Task: estimate the r2SCAN result for ZnBeTe₂ (space group I-42d, #122) (species: H2O O2).
Answer: negative of the reaction energy for H₂O uptake 2.53 eV per molecule, first-step H₂O uptake by mass 5.5 %, negative of the reaction energy for O₂ uptake 10.03 eV per molecule and first-step O₂ uptake by mass 4.9 %